DFT results

At the HSE06 hybrid DFT level, the (010) surface of Gd2B3C2 in Cmmm (20.5 Å film) shows a net magnetic moment μ of 2.07 Bohr magnetons per atom.
According to DFT (PBEsol), the neutral vanadium vacancy (site 3 of 3) in V3Nb2TiN6 in P1 (periodic cell with 36 atoms) has an average nearest-neighbor outward relaxation at the defect site of 0.019 Å and a maximum host-atom displacement Δr_max of 0.212 Å.